Calculated properties

With r²SCAN-D4//ωB97X-D3(BJ), we obtain for the gas-phase dissociative electron attachment e⁻ + GaF3(SMe2) → GaF2(SMe2)⁻ (as loosely held pieces) + F (remark: not checked against measurements) an E_th (thermochemical, 0 K) of 3.24 eV.